Computed values

r²SCAN gives rock salt GaN with Mg on 25% of the cation sites and Nb on 12.5% of the cation sites (stress-free, one quasi-random Ga30Mg12Nb6N48 cell) (remark: the same calculation in r2SCAN+rVV10 missed its lab check) a total energy relative to the wurtzite structure of 439.8 meV per formula unit.
PBEsol ΔSCF on HSE06 geometries gives an O atom (bonded to 3 Al at 1.83 to 1.90 Å; 2.5 Å from the defect's centre; 1.3 Å into the amorphous Al2O3 from the interface at the N face (000-1) of Al0.25Ga0.75N) at an O vacancy (charge 0; 3.2 Å into the amorphous Al2O3 from the interface at the N face (000-1) of Al0.25Ga0.75N) in a stack of Al2O3/Al0.25Ga0.75N(0001) (remark: atoms' shifts narrowly missed their lab check; one small model of the interface; the glass has partly ordered) an O 1s CLS vs. mean BE inside defect-free a-Al2O3 of 0.23 eV, an initial-state O 1s CLS vs. the mean line of the defect-free a-Al2O3 interior of 0.71 eV and a core-hole screening part of the oxygen 1s XPS peak shift from the mean position inside the defect-free amorphous Al2O3 layer of -0.48 eV.
r²SCAN+rVV10 predicts that Hf(NMe2)4 adsorbed on bare hexagonal La2O3(0001) (molecularly adsorbed at 0.83 per nm²) has a q_ads (Bader, net) of -0.05 e and an E_vac(after adsorption) − E_vac(before adsorption) of -0.04 eV.
r²SCAN predicts that wurtzite GaN with 33.3% In on the cation sublattice (zero stress, one Ga32In16N48 special quasirandom structure (SQS), single-domain) (remark: the same calculation in r2SCAN+rVV10 missed its lab check) has a piezoelectric charge constant d33 of 4.0 pm/V, a piezoelectric charge constant d31 of -2.0 pm/V, a piezoelectric charge constant d15 of -4.3 pm/V and a film piezoelectric modulus d33,f under substrate clamping, along c of 2.81 pm/V.
one-shot HSE06 on r²SCAN+rVV10 orbitals and geometries predicts that a free-standing (110) film of 6 cation layers cut from monoclinic (P21/c) HfO2 (bare) (remark: this method missed its lab check; the k-mesh can miss a band edge) has a bulk-referenced ionization potential (average of the two surfaces) of 6.91 eV.
r²SCAN-D4//ωB97X-D3(BJ) gives the dissociative attachment process e + WH6 → H + WH5⁻ in the gas phase (remark: not checked against measurements) a 0 K thermochemical limit for the reaction of 1.42 eV.
PBE0-D3(BJ) predicts that gaseous Zr(NMe2)(OMe)3 has a d(Zr-N), centre to ligand of 2.045 angstrom, a d(Zr-O), centre to ligand of 1.929 angstrom, an IAO charge on the central Zr of 1.56 e and a central-atom Zr charge from Bader charge analysis of 2.58 e.
r²SCAN+rVV10 gives a Ga dangling bond back-bonded to three N atoms near the interface of SiO2 on the polar faces of Al0.25Ga0.75N (0.6 Å into the Al0.25Ga0.75N from interface 1, the metal face, (0001), of Al0.25Ga0.75N against SiO2, total charge 0, reaction: among the atoms of Ga• + HF, a step that breaks O-H and forms O-H) (remark: one path at one site in one model; the reactants have a lower arrangement; not checked against measurements) a ΔE_rxn of 0.45 eV.
HSE gives a C dangling bond (backed by three Si) near the interface of nitrided SiO2 on 4H-SiC(11-20) (0.8 Å deep in the 4H-SiC, measured from interface 2) (remark: one site in one model) a total spin magnetic moment (q = -1) of 0.00 μB, a C–Si bond length, the shortest bond of the C atom, in charge state -1 of 1.79 angstrom and an intrinsic atomic orbital (IAO) partial charge of C in charge state -1 of -1.24 e.
r²SCAN+rVV10 gives wurtzite Ga0.75Sc0.25N with Al on 25% of the cation sites (stress-free, one quasi-random Ga24Sc12Al12N48 cell) an effective coordination of N atoms of 3.9 and an average bond length of N of 1.962 angstrom.
r²SCAN gives an O atom (bonded to 3 In; to 3 In and 1 Zn without the defect; 2.60 Å from the defect) at an O vacancy (charge +2; the missing O was bonded to 4 In; nearest metals In at 2.1 Å, In at 2.3 Å, In at 2.6 Å, In at 2.7 Å and Zn at 3.0 Å) in amorphous InZnO_x (In/Zn = 1/1) (remark: not checked against measurements; a learned potential made the glass; includes a lasting rearrangement of the glass; without the cell's charged background, about 0.2 eV higher per unit of positive charge; with the core hole its sign may differ) an initial-state O 1s core-level shift (CLS) from the mean O binding energy in the defect-free film of 0.23 eV and an initial-state ΔBE(O 1s) vs. the same atom without the defect of -0.01 eV.
r²SCAN on r²SCAN+rVV10 geometries predicts that a C atom (in a molecule with no bond to the surface; bonded to 3 H and Si; one of 3 alike) of intact adsorbed SiMe3(OEt) on amorphous SiO2 with 4.1 OH per nm² (coverage 0.69 per nm²) (remark: one small patch, and a learned potential made the glass; the surface is metastable, as it has a lower form) has a Bader effective charge of carbon in the ground state of -0.77 e, a Q_Bader of C (final state, incl. core-hole charge) of -1.40 e, an adsorbate Bader electron gain in the core-hole state (overstates charge transfer) of 0.05 and a highest minus lowest initial-state C 1s core-level shift (CLS) among like atoms of 0.19 eV.